Calculated properties

Q: What does transition-state theory on r2SCAN+rVV10 give for the reaction Si-N + HBr → Si-Br + H-N of one molecule with one Si-N bond in Si36N22C28H54 model of a-SiCN:H at 39 at% H (single representative site, d(Si–N) = 1.77 Å, attacked Si coordination: 1 N + 3 C, leaving N coordination: 3 Si, ∠Si–N–Si = 113° and 119° to the breaking bond) (remark: not checked against measurements; the glass is a bond-switching model; the highest of 2 saddles; the molecule is no longer intact at the start; rough, as the saddle's unstable mode wasn't resolved; no tunnelling or back reaction)?
A: The log₁₀(k0/s⁻¹) at 25 °C, with the zero-point term absorbed into the prefactor k0 is 12.7, the base-10 logarithm of the unimolecular rate constant in s⁻¹ for reaction of the pre-reactive complex at 400 °C is 1.2, the log₁₀(k0/s⁻¹) at 400 °C, with the zero-point term absorbed into the prefactor k0 is 12.6, the base-10 logarithm of the unimolecular rate constant in s⁻¹ for reaction of the pre-reactive complex at 900 °C is 6.1 and the log₁₀(k0/s⁻¹) at 900 °C, with the zero-point term absorbed into the prefactor k0 is 12.6.

Task: estimate the transition-state theory on r2SCAN+rVV10 result for the reaction Si-F + NH3 → Si-NH2 + HF of one molecule with one Si-F bond in fluorosilicate glass (SiOF) with 7% F (modelled as Si36F8O68) (at one 1.58 Å bond picked for a low transition state, with the attacked Si bonded to F at 1.58, O at 1.60, O at 1.61 and O at 1.62 Å, and the leaving F to Si at 1.58 Å, the 2nd of 2 such) (remark: not checked against measurements; the glass is a bond-switching model; other bonds change too; the highest of 2 saddles; rough, as the saddle's unstable mode wasn't resolved; no tunnelling or back reaction).
Answer: log₁₀(k0/s⁻¹) at 900 °C, with the zero-point term absorbed into the prefactor k0 12.9

Q: What does transition-state theory on r2SCAN+rVV10 give for the reaction Si-O + HCl → Si-Cl + H-O of one molecule with one Si-O bond in amorphous SiO2 (OH/Si = 1/6, modeled as Si36O75H6) (at one Si–O–Si linkage of 141°, 1.61 Å breaking bond selected for a low-energy final state, target Si bonded to 4 O, leaving O to 2 Si) (remark: not checked against measurements; the glass is a bond-switching model; no tunnelling or back reaction)?
A: The log₁₀(k0/s⁻¹) at 25 °C, with the zero-point term absorbed into the prefactor k0 is 11.8, the base-10 logarithm of the unimolecular rate constant in s⁻¹ for reaction of the pre-reactive complex at 400 °C is 2.0, the log10 of the rate in s⁻¹, normalized per bond, at the equilibrium gas loading for 1 bar and 400 °C is -3.2, the log₁₀(k0/s⁻¹) at 400 °C, with the zero-point term absorbed into the prefactor k0 is 11.7, the base-10 logarithm of the unimolecular rate constant in s⁻¹ for reaction of the pre-reactive complex at 900 °C is 6.1 and the log10 of the rate in s⁻¹, normalized per bond, at the equilibrium gas loading for 1 bar and 900 °C is 0.5.

Task: estimate the transition-state theory on r2SCAN+rVV10 result for the reaction Si-O + HBr → Si-Br + H-O of one molecule with one Si-O bond in Si27C18O45H54 supercell representing low-k OSG (SiCOH) with 2 terminal methyls per 3 Si (one site selected for low final-state energy, d(Si–O) = 1.64 Å, ∠Si–O–Si = 134°, attacked Si with 3 O and 1 C neighbors, leaving O with 2 Si) (remark: not checked against measurements; the glass is a bond-switching model; rough, as the saddle's unstable mode wasn't resolved; no tunnelling or back reaction).
Answer: log₁₀(k0/s⁻¹) at 900 °C, with the zero-point term absorbed into the prefactor k0 11.6

Task: estimate the transition-state theory on r2SCAN+rVV10 result for the reaction Si-Si + HCl → Si-Cl + H-Si of one molecule with one Si-Si bond in a-SiC:H with 42 at.% H (modeled as Si40C44H60) (at a single typical bond 2.39 Å long, where the attacked atom has 1 Si–H, 2 Si–C and 1 Si–Si bonds and the leaving atom has 2 Si–C and 2 Si–Si, its back-bonds at 95°, 115° and 130° to the reacting bond) (remark: not checked against measurements; the glass is a bond-switching model; the highest of 2 saddles; no tunnelling or back reaction).
Answer: log₁₀(k0/s⁻¹) at 25 °C, with the zero-point term absorbed into the prefactor k0 13.9, base-10 logarithm of the unimolecular rate constant in s⁻¹ for reaction of the pre-reactive complex at 400 °C -1.2, log10 of the rate in s⁻¹, normalized per bond, at the equilibrium gas loading for 1 bar and 400 °C -11.7, log₁₀(k0/s⁻¹) at 400 °C, with the zero-point term absorbed into the prefactor k0 13.2, base-10 logarithm of the unimolecular rate constant in s⁻¹ for reaction of the pre-reactive complex at 900 °C 4.7 and log10 of the rate in s⁻¹, normalized per bond, at the equilibrium gas loading for 1 bar and 900 °C -4.2

Task: estimate the transition-state theory on r2SCAN+rVV10 result for the reaction Si-O + H2 → Si-H + H-O of one molecule with one Si-O bond in amorphous SiO2 network (for one representative 1.62 Å Si–O bond, attacked Si coordinated by 4 O, leaving O by 2 Si, Si–O–Si angle 139°) (remark: not checked against measurements; a learned potential made the glass; the highest of 2 saddles; no tunnelling or back reaction).
Answer: log₁₀(k0/s⁻¹) at 25 °C, with the zero-point term absorbed into the prefactor k0 11.1, base-10 logarithm of the unimolecular rate constant in s⁻¹ for reaction of the pre-reactive complex at 400 °C -9.6, log10 of the rate in s⁻¹, normalized per bond, at the equilibrium gas loading for 1 bar and 400 °C -14.4, log₁₀(k0/s⁻¹) at 400 °C, with the zero-point term absorbed into the prefactor k0 11.2, base-10 logarithm of the unimolecular rate constant in s⁻¹ for reaction of the pre-reactive complex at 900 °C -0.9 and log10 of the rate in s⁻¹, normalized per bond, at the equilibrium gas loading for 1 bar and 900 °C -5.4